First-principles data

trigonal HgTe (space group P3_221) by DFT (PBE) => energy relative to the P3121 structure -0.12 meV/atom
monoclinic ordered NiPtGe0.5Si1.5 (space group Pm) by MACE-MPA-0 (machine-learned potential) => volume 14.2 Å³ per atom
tetragonal In3Na5O4 (space group I4/mmm) by DFT (PBE) => density of states within about 0.4 eV of the Fermi level 0.362 states/eV per atom
cubic AuMn (space group Pm-3m) by MACE-MPA-0 (machine-learned potential) => highest zone-centre vibration of the computed cell 169.6 cm⁻¹